Calculated properties

Formula & Case & Theory & Remark & Initial-state Zr 3d core-level binding-energy shift relative to the perfect crystal (single atom 3.0 Å from the defect center, lower value of the 2 inequivalent sites at that distance) [eV] & Initial-state chemical shift of the zirconium 3d binding energy, referenced to the perfect lattice, for the atom with the higher value of 2 distinct kinds lying 3.0 Å from the centre of the defect [eV] & Defect-induced change in the 3d binding energy of one zirconium atom 3.3 Å from the center of the defect (initial-state model, relative to the perfect crystal) [eV] & Defect-induced change in the 3d binding energy of one zirconium atom 3.4 Å from the center of the defect (initial-state model, relative to the perfect crystal) [eV] & Defect-induced change in the 3d binding energy of one zirconium atom 4.1 Å from the center of the defect (initial-state model, relative to the perfect crystal) [eV] \\
\hline
monoclinic zirconia & C–Mg defect pair (C_O–Mg_Zr), +2 charge state, on the oxygen site with 3 zirconium neighbors between 2.05 and 2.16 Å & r²SCAN & such values missed their lab check, which had only other elements & 0.24 & 0.36 & 0.74 & 0.56 & 0.65 \\